DFT results

antifluorite rubidium sulfide (Fm3̄m), (331) slab, terminated by Rb over S, from the bulk band edges
functional: r2SCAN+rVV10
electron affinity: 1.20 eV

orthorhombic SrAg₂SiSe₄ (I222), (001) slab, terminated by Ag over 2 Se, from the bulk band edges
functional: HSE06
electron affinity: 3.74 eV